Simulation summary

We ran r²SCAN on HfZr2Fe (C2/m) and found that its mean net atomic charge of Hf from Bader analysis is 0.43 e, its mean net atomic charge of Zr from Bader analysis is 0.73 e and its mean net atomic charge of Fe from Bader analysis is -1.90 e.
When orthorhombic Ca₂PdGa₃ (Fmmm, No. 69) is calculated with r²SCAN, the mean net atomic charge of Ca from Bader analysis is 1.37 e, the mean net atomic charge of Pd from Bader analysis is -1.15 e and the mean net atomic charge of Ga from Bader analysis is -0.53 e.
We ran r2SCAN+rVV10 on tetragonal Ba₅PtSe₄ (I4/mmm, No. 139) and found that its mean net atomic charge of Ba from Bader analysis is 1.41 e, its mean net atomic charge of Pt from Bader analysis is -1.34 e and its mean net atomic charge of Se from Bader analysis is -1.43 e.
When rhombohedral Rb₃(B₁₂H₁₂)Cl (R3̄m, No. 166) is calculated with r²SCAN, the mean net atomic charge of Rb from Bader analysis is 0.88 e, the mean net atomic charge of B from Bader analysis is 0.50 e, the mean net atomic charge of H from Bader analysis is -0.65 e and the mean net atomic charge of Cl from Bader analysis is -0.86 e.
We ran r²SCAN on ScZr5 (Amm2) and found that its mean net atomic charge of Sc from Bader analysis is 1.13 e and its mean net atomic charge of Zr from Bader analysis is -0.22 e.
We ran r²SCAN on monoclinic Na₉CeSi₄S₁₂ (C2, No. 5) and found that its mean net atomic charge of Na from Bader analysis is 0.87 e, its mean net atomic charge of Ce from Bader analysis is 1.93 e, its mean net atomic charge of Si from Bader analysis is 2.00 e and its mean net atomic charge of S from Bader analysis is -1.48 e.
We ran r²SCAN on orthorhombic CaLa₅Au₆ (Immm, No. 71) and found that its mean net atomic charge of Ca from Bader analysis is 1.38 e, its mean net atomic charge of La from Bader analysis is 1.51 e and its mean net atomic charge of Au from Bader analysis is -1.49 e.
When tetragonal ordered Sc₂PSe₀.₅S₀.₅ (I4̄m2, No. 119) is calculated with r²SCAN, the mean net atomic charge of Sc from Bader analysis is 1.67 e, the mean net atomic charge of P from Bader analysis is -1.88 e, the mean net atomic charge of Se from Bader analysis is -1.44 e and the mean net atomic charge of S from Bader analysis is -1.50 e.
When Ca4O3F2 (C2/m) is calculated with r²SCAN, the mean net atomic charge of Ca from Bader analysis is 1.56 e, the mean net atomic charge of O from Bader analysis is -1.51 e and the mean net atomic charge of F from Bader analysis is -0.86 e.
We ran r²SCAN on orthorhombic La₆In₅Ga (Cmmm, No. 65) and found that its mean net atomic charge of La from Bader analysis is 1.19 e, its mean net atomic charge of In from Bader analysis is -1.17 e and its mean net atomic charge of Ga from Bader analysis is -1.29 e.
We ran r²SCAN on orthorhombic CaCrZr₂N₄ (Cmcm, No. 63) and found that its mean net atomic charge of Ca from Bader analysis is 1.49 e, its mean net atomic charge of Cr from Bader analysis is 1.36 e, its mean net atomic charge of Zr from Bader analysis is 2.12 e and its mean net atomic charge of N from Bader analysis is -1.77 e.
We ran r2SCAN+rVV10 on tetragonal Cu₂GeTe₄ (I4̄2m, No. 121) and found that its mean net atomic charge of Cu from Bader analysis is 0.18 e, its mean net atomic charge of Ge from Bader analysis is 0.38 e and its mean net atomic charge of Te from Bader analysis is -0.18 e.